First-principles data

[rev-vdW-DF2//r2SCAN+rVV10] amorphous Si3N4 with surface densities of 4.3 NH2 and 4.3 NH per nm², reaction N-H* + HfCp(NMe2)3 → N-Hf(NMe2)3* + CpH (HfCp(NMe2)3 = (cyclopentadienyl)tris(dimethylamido)hafnium), supercell area of 1.16 nm² (remark: r2SCAN+rVV10 missed its lab check on barriers; a lower, reacted state exists; crowded by its periodic images; its edge-sharing tetrahedra may be unusually reactive; one patch of a glass that a learned potential made; the slab has a lower form): activation barrier from the adsorbed state = 1.27 eV
[transition-state theory on r2SCAN+rVV10] bare Ru(0001) surface, bis(acetylacetonato)dicarbonylruthenium adsorbed on a full inhibitor layer of acetic acid (bound by AcOH → C2H3O2* + ½ H2; 7.6 per nm²), less one molecule per cell,, lateral cell area 1.57 nm², under 10 Pa of gas (remark: not checked against measurements; with estimated vibrations): base-10 logarithm of the equilibrium fractional coverage of the intact adsorbate at 250 °C, without reactions = -6.6
[r2SCAN+rVV10] O-precovered W(110) (θ = 0.5 ML, threefold hollows, 2×1 structure), reaction C4H9S* → C4H8 + S* + H* at a full inhibitor layer of butanethiol (bound by BuSH → C4H9S* + ½ H2; 5.3 per nm²), supercell area of 1.70 nm²: dTS(H–O) of the bond formed in the reaction = 1.33 Å, dTS(S–C) of the bond cleaved in the reaction = 2.58 Å, dTS(C–H) of the bond cleaved in the reaction = 1.29 Å, lower bound for the imaginary normal-mode frequency of the first-order saddle point = 1274 cm-1
[transition-state theory on r2SCAN+rVV10] native oxide of tungsten, modeled as amorphous WO3 with 4.1 OH per nm², reaction [C4H9O3P]H* + HfCl4 → [C4H9O3P]HfCl3* + HCl at a full inhibitor layer of butylphosphonic acid (bound by BuPO3H2 + OH* → PC4H10O3* + H2O; 1.4 per nm²), less one molecule per cell,, lateral cell area 1.46 nm², under 10 Pa of gas (remark: not checked against measurements; one patch of a glass that a learned potential made; with estimated vibrations): common logarithm of the net per-site reaction rate in s⁻¹ at 150 °C, competition from other reactions ignored = 4.2, common logarithm of the net per-site reaction rate in s⁻¹ at 250 °C, competition from other reactions ignored = 4.1, common logarithm of the net per-site reaction rate in s⁻¹ at 350 °C, competition from other reactions ignored = 4.1
[r2SCAN+rVV10] bare noncrystalline Al2O3, reaction Ru(dmbd)(CO)3 → Ru(dmbd)(CO)2* + CO (Ru(dmbd)(CO)3 = tricarbonyl(2,3-dimethylbutadiene)ruthenium), supercell area of 1.11 nm² (remark: one patch of a glass that a learned potential made): d(Ru–O) of the new bond in the product = 2.24 Å
[HSE06-D3(BJ)//r2SCAN+rVV10] OH-terminated amorphous HfO2 (6.7 OH nm⁻²), reaction O-H* + HfCl4 → O-HfCl3* + HCl at a full inhibitor layer of 1,2-ethanedithiol (bound by ethanedithiol + OH* → C2H5S2* + H2O; 3.3 per nm²), supercell area of 1.19 nm² (remark: not checked against measurements; one patch of a glass that a learned potential made): reaction energy to the adsorbed products, relative to the separated reactants = -1.30 eV
[transition-state theory on optB88-vdW//r2SCAN+rVV10] TiN(111), with a full layer of O in the places of the next N, and H on one O in three, reaction CoCp(CO)2 → Co(C5H5)(CO)* + CO (CoCp(CO)2 = dicarbonyl(cyclopentadienyl)cobalt), 0.93 nm² cell, gas at 10 Pa (remark: r2SCAN+rVV10 missed its lab check on sticking probabilities; a lower path may exist; a structure isn't fully relaxed; with estimated vibrations): log10[k(250 °C)/s⁻¹] for the adsorbed precursor state reacting = -4.3
[r2SCAN+rVV10] methylated amorphous SiO2 (a model of SiOCH), with 2.8 Si-CH3 and 1.4 OH per nm², carrying the product of O-H* + CoCp(CO)2 → O-Co(CO)2* + CpH, reaction Co(CO)2* + H2 → CoH(CO)2* + H* (with that H on an atom that held the fragment), supercell area of 1.45 nm² (remark: not checked against measurements; a structure isn't fully relaxed; one patch of a glass that a learned potential made; the slab may have a lower form): transition-state energy referenced to the reactants at infinite separation = 0.25 eV, reaction energy to the adsorbed products, relative to the separated reactants = -0.26 eV
[r2SCAN+rVV10] bare Cu(111) surface, reaction [C4H9S]* + SiH3(NSi2H6) → NSi2H6* + [C4H9S]SiH3 at a full inhibitor layer of butanethiol (bound by BuSH → C4H9S* + ½ H2; 6.1 per nm²), less one molecule per cell,, supercell area of 1.48 nm² (remark: not checked against measurements; other bonds change too): energy of the separated products relative to the separated reactants = 1.86 eV
[transition-state theory on r2SCAN+rVV10] a-MoO3 surface (4.1 OH nm⁻²) representing the native oxide of molybdenum, reaction O-[C4H12NSi]* + Ru(EtCp)2 → O-Ru(EtCp)* + [C4H12NSi]EtCp (Ru(EtCp)2 = bis(ethylcyclopentadienyl)ruthenium) at a full inhibitor layer of bis(dimethylamino)dimethylsilane (bound by SiMe2(NMe2)2 + H* → SiC4H12N* + C2H7N; 2.0 per nm²), lateral cell area 1.46 nm², under 10 Pa of gas (remark: not checked against measurements; a structure isn't fully relaxed; from a constrained structure, not a true saddle; one patch of a glass that a learned potential made; with estimated vibrations): log10 A (s⁻¹), reaction from the adsorbed state, 250 °C = 13.6, log10[k(250 °C)/s⁻¹] for the adsorbed precursor state reacting = -14.6